First-principles data

crystal & system & method & remark & result \\
\hline
amorphous Si3N4 & interstitial Au & HSE06 hybrid DFT & this method missed its lab check in oxides; a learned potential made the glass; only 3 of 6 sites gave a value & 1σ site-to-site variation in the vertical trap level above EV, charge state change +3 to +2 0.61 eV \\
a-Hf₁₆.₆₇Si₁₆.₆₇O₆₆.₆₇ (at.%) & Ni_Si & HSE06 hybrid DFT & this method missed its lab check; a learned potential made the glass; only 3 of 6 sites gave a value & 1σ site-to-site variation in the vertical trap level above EV, charge state change -1 to 0 0.23 eV \\